Calculations on a (110) slab of CdSn$_4$Te$_5$ (space group I4) (film thickness 13.9 Å) with r²SCAN+SOC yield an ionisation energy of 4.39 eV.

With SG4, we obtain for a neutral vacant tellurium site in a sheet of TeSe$_2$ (Se-rich limit, 36-atom supercell) (remark: doubtful: it includes the strain energy of another functional's geometry) a formation energy E$_f$ of 3.59 eV.

With r²SCAN+D3(BJ)-ATM, we obtain for a nitrogen-for-oxygen substitution (next to 2 Ir and 1 Ru) in RuIrO$_4$ (space group Cmmm) (sublattice concentration 1/16) a D(E) averaged from about 0.4 eV below to about 0.4 eV above E$_F$ of 0.445 states/eV per atom.

With PET-OMAD-S (machine-learned potential), we obtain for CaAu$_2$SiS$_4$ (space group I222) a mean atomic volume of 22.1 Å³ per atom.

With DFT (PBEsol), we obtain for a (101) slab of Ba$_4$SnP (space group P4/mmm) (film thickness 18.2 Å) a D(E) averaged from about 0.2 eV below to about 0.2 eV above E$_F$ of 0.685 states/eV per atom.

With r2SCAN meta-GGA, we obtain for the (110) surface of Zr2PdGa (space group P4/mmm) (4.3 Å film) a surface energy γ of 1.57 J m-2.

Calculations on a neutral vacant calcium site in Ca$_2$PdIn (space group P4/mmm) (vs. pure elements, 32 atoms/cell) with vdW-DF3-opt2 (remark: doubtful: it includes the strain energy of another functional's geometry) yield a formation energy E$_f$ of 1.54 eV.

Calculations on CdSiN2 (space group Pna21) with SCAN+rVV10 (remark: doubtful: it includes the strain energy of another functional's geometry) yield an E$_{form}$ of -0.80 eV per atom.

With r2SCAN meta-GGA, we obtain for Bi3SbO6 (space group Pc) a directionally averaged hole effective mass (harmonic mean) of 1.573 mₑ.

Calculations on a neutral Ga vacancy (site 1 of 5) in InGa5AlAs7 (space group R3m) (42-atom cell) with vdW-DF-cx (remark: doubtful: the moment doesn't fit the electron count, so bands are partly filled on this k-mesh) yield a net magnetic moment of the simulation cell (spin only) of 0.861 μB and a highest spin magnetic moment among all atomic sites of 0.116 μB.

Calculations on Y3Ga2SnGe (space group Cm) with DFT (PBEsol) yield an incompressibility of 77 GPa.

With DFT-LDA, we obtain for a (100) slab of V$_5$Cr (space group Cmmm) (film thickness 4.1 Å) a work function of 4.82 eV.

Calculations on a neutral vacant silver site in Pt$_3$Ag$_2$ (space group R$\bar{3}$m) (Pt-rich limit, 35-atom supercell) with DFT (PBEsol) yield a formation energy E$_f$ of 1.04 eV.

With DFT (PBEsol), we obtain for a (110) thin film of Mg$_2$Rh (approx. thickness 11 Å, In instead of the outermost Mg) a D(E) averaged from about 0.2 eV below to about 0.2 eV above E$_F$ of 0.508 states/eV per atom.

Calculations on the (11-20) surface of GeC (space group P-6m2) (8.0 Å film) with DFT-LDA yield a work function of 5.06 eV.

With HSE06 hybrid DFT, we obtain for MgCd$_5$Zn$_6$S$_9$Se$_3$ (space group Cm) (near configuration) a cell length a of 6.952 Å, a b-axis length of 12.04 Å, a length of lattice vector c of 26.70 Å and a shortest Mg–Mg distance of 4.014 Å.

With HSE06 hybrid DFT, we obtain for a tin-for-vanadium substitution in Rb$_2$CuVS$_4$ (space group Fddd) (sublattice concentration 1/4) a calculated width of the largest electronic gap close to E$_F$ of 1.923 eV, a calculated electronic gap between occupied and empty levels of 0.000 eV, a net magnetic moment of the simulation cell (spin only) of 1 μB and a highest spin magnetic moment among all atomic sites of 0.185 μB.

With HSE06 hybrid DFT, we obtain for neutral antisite lithium on the cadmium sublattice in hexagonal lithium cadmium borate (supercell size: 36 atoms) a calculated width of the largest electronic gap close to E$_F$ of 3.530 eV, a calculated electronic gap between occupied and empty levels of 0.000 eV, a net magnetic moment of the simulation cell (spin only) of 1 μB and a highest spin magnetic moment among all atomic sites of 0.107 μB.

Calculations on a gallium-for-zirconium substitution in cubic zirconium pyrovanadate (space group Pa$\bar{3}$) (sublattice concentration 1/4) with r2SCAN meta-GGA yield a cell length a of 8.814 Å, a mean dopant–neighbour distance over the 6 closest atoms of 1.946 Å and a volume change per atom of -3.307 %.

With r2SCAN meta-GGA, we obtain for MgPd3Au3 (space group P63/m) a cell length a of 7.468 Å, a length of lattice vector c of 4.715 Å, a ρ$_{calc}$ of 13.63 g/cm3, a nearest-neighbor distance averaged over all atoms of 2.771 Å and a shortest nearest-neighbor distance of 2.770 Å.

With HSEsol, we obtain for a zirconium-for-aluminum substitution (site 1 of 2) in D022 vanadium trialuminide (space group I4/mmm) (sublattice concentration 1/27) (remark: doubtful: the average over energy may be far from the value at the Fermi level itself, and can even change the other way) a D(E) averaged from about 0.4 eV below to about 0.4 eV above E$_F$ of 0.156 states/eV per atom.

Calculations on a neutral vacant bismuth site in BaCuBiTe$_3$ (space group P$\bar{1}$) (supercell size: 36 atoms) with HSE06 hybrid DFT yield a calculated width of the largest electronic gap close to E$_F$ of 1.540 eV and a calculated electronic gap between occupied and empty levels of 0.000 eV.

Calculations on a (11$\bar{2}$0) slab of TiWP$_2$ (space group P$\bar{3}$m1) (film thickness 11.2 Å) with r²SCAN+SOC yield a calculated E$_g$ of 0.00 eV.

With DFT (PBEsol), we obtain for a phosphorus-for-nitrogen substitution (next to 1 Si) in HfGe$_4$SiN$_8$ (space group R3m) (sublattice concentration 1/32) a substitutional energy of 3.30 eV.